Simulation summary

r2SCAN+rVV10 gives CaFe₅As₃ (calcium iron arsenide) [P2₁/m, no. 11] a maximum atomic magnetic moment μ_max of 3.13 μ_B, a μ_0M of 0.31 T, a magnitude of the spin polarisation P at the Fermi energy of 12 % and a min(E_non-FM) − E_FM of -58 meV per magnetic atom. DFT-r2SCAN gives Ti6Sn2N [P-3m1] (remark: the magnetic order is undecided) a maximum atomic magnetic moment μ_max of 0.23 μ_B, a μ_0M of 0.00 T, a magnitude of the spin polarisation P at the Fermi energy of 0.00 % and a min(E_non-FM) − E_FM of -3 meV per magnetic atom.